First-principles data

compound	case	theory	remark	⁶⁷Zn C_Q [MHz]
a-InGaZnO₄ cooled at a rate of 270 × 10¹² K/s	Zn atom (bonded to 4 O; 3.70 Å from the defect) at an O vacancy (charge 0; the missing O was bonded to 1 In, 1 Ga and 2 Zn; nearest metals Zn at 1.8 Å, Ga at 1.9 Å, In at 2.0 Å, Zn at 2.5 Å and Zn at 3.7 Å)	LAK on r²SCAN geometries	such values missed their lab check; a learned potential made the glass	17.2